Computed values

Crystal, Symmetry, System, Method, Surface energy γ [J/m^2]
HfAuN, I4/mmm, "(100) surface, 5.8 Å film", r2SCAN, 1.57
BaMgAsH, P3m1, "(11-20) face, 4.5 Å film", PBEsol, 0.77